SmCuO2 (R-3m), (01-12) surface
functional: the study of adsorption in HSE06 (starting from r²SCAN's structures)
adsorption energy of CO by HSE06: -0.21 eV

delafossite LaCuO2 (R-3m), (01-12) surface
functional: the study of adsorption in HSE06 (starting from r²SCAN's structures)
adsorption energy of CO by HSE06: -0.20 eV

NdSBr (P2₁/c), (100) slab
functional: the study of adsorption in HSE06 (starting from PBEsol's structures)
adsorption energy of CO by HSE06: -0.31 eV